Simulation summary

According to hybrid DFT (HSE06), ordered Mg0.4Zn0.4Cd0.2Se0.8Te0.2 (Cm) (remark: doubtful: it includes the strain energy of another functional's geometry) has an energy of mixing from Mg2Zn3Se4Te and Mg2Cd3Se4Te in the R3m structure of 4.172 meV/atom.